Computed values

amorphous InGaZnO₄ with a low mass density of 4.75 g cm⁻³, In atom (neighbours O at 2.04, 2.11, 2.15, 2.20, 2.27 and 2.56 Å; nearest metal Ga at 2.98 Å; 4.57 Å from the defect) at an O vacancy (charge +1; the missing O was bonded to 3 In; nearest metals In at 2.0 Å, In at 2.2 Å, In at 2.3 Å, Ga at 3.3 Å and Ga at 3.7 Å)
functional: r2SCAN
remark: not checked against measurements; a learned potential made the glass; this method's Ga and In couplings were 30 to 70% too small in two measured radicals; the isotropic part lacks core polarization; this form is never the stable one in HSE06
¹¹⁵In hyperfine tensor average (A_xx + A_yy + A_zz)/3: 100 MHz
¹¹⁵In hyperfine coupling tensor principal component (smallest in magnitude): 99.0 MHz
¹¹⁵In hyperfine coupling tensor principal component (intermediate in magnitude): 99.0 MHz
¹¹⁵In A-tensor principal value (largest by absolute value): 102 MHz